DFT results

With r2SCAN, we obtain for MgAl<sub>2</sub>SiN<sub>4</sub> [Pmn2<sub>1</sub>, No. 31] a shear modulus μ of 123 GPa and a Young's modulus of 306 GPa.
With r2SCAN, we obtain for La<sub>2</sub>Fe<sub>2</sub>GaGe<sub>2</sub>Si [P1, No. 1] a magnetization M of 0.66 μ_B/atom.